Computed values

crystal  functional  remark  result
F-43m BAs(110) on P4mm PbTiO3(100)  r2SCAN+rVV10  -  work of separation 0.81 J m-2; minimum atom–atom distance between film and substrate 1.40 angstrom; interface dipole 0.99 eV
Co2Si(001) (Pnma) grown on AlAsO4(01-12) (P3_121)  r2SCAN+rVV10  this method failed a lab check: work of separation  work of separation 1.68 J m-2
P-6m2 WN(10-10) on Pbcn CaB2O4(001)  r2SCAN+rVV10 with HSE06 band edges  this method failed a lab check: a barrier's change between two metals on one substrate  electron injection barrier 3.73 eV; hole injection barrier 3.49 eV
BN(110) (F-43m) grown on Rh(110) (Fm-3m)  r2SCAN+rVV10  this method missed its lab check  bulk static εzz of the film material (z along the film normal) 6.94; electronic contribution to the film material's bulk dielectric constant along the normal 4.47
Mo(110) coating on LaOCl(001)  r2SCAN+rVV10  -  separation between the metal and substrate slabs 2.15 angstrom
Zn on top of AlGaN2(10-10)  r2SCAN  -  interface energy per unit area 1.47 J m-2
In0.3125Ga0.6875As0.5Sb0.5/In0.5625Al0.4375As on GaP0.3125Sb0.6875(001)  HSE06+SOC  -  conduction band lineup (In0.5625Al0.4375As measured from In0.3125Ga0.6875As0.5Sb0.5) 0.084 eV; valence band lineup (In0.3125Ga0.6875As0.5Sb0.5 measured from In0.5625Al0.4375As) 0.739 eV; calculated Eg(In0.3125Ga0.6875As0.5Sb0.5) 0.465 eV; calculated Eg(In0.5625Al0.4375As) 1.288 eV
film of YScO3(110) (Pnma) on AlInN2(010) (Pmc2_1) [wurtzite (10-10)]  r2SCAN+rVV10 with HSE06 band edges  -  valence band lineup (YScO3 measured from AlInN2) -1.78 eV; conduction band lineup (YScO3 measured from AlInN2) 2.00 eV
crystalline Ru3Ti on amorphous ZrO2 with 7 O/nm² between them  r2SCAN  a learned potential made the glass  separated-electrode WF 4.935 eV; rigid work of separation 3.669 J m-2
I4/mmm ZrAl3(001) on F-43m ZnS(110)  r2SCAN+rVV10  -  minimum atom–atom distance between film and substrate 2.53 angstrom; interface dipole -0.34 eV
amorphous SiO2/largely crystalline HfO2 carrying 3.6×10¹⁴ cations/cm² of Lu oxide as a layer  r2SCAN with HSE06's opening  a learned potential made the glass; this method failed its lab check  calculated slab bandgap 4.975 eV
I-42d CdGeAs2(101) on I-42d ZnSnAs2(101), fit 2  r2SCAN+rVV10  not checked against measurements  valence band lineup (CdGeAs2 measured from ZnSnAs2) -0.04 eV; conduction band lineup (CdGeAs2 measured from ZnSnAs2) -0.20 eV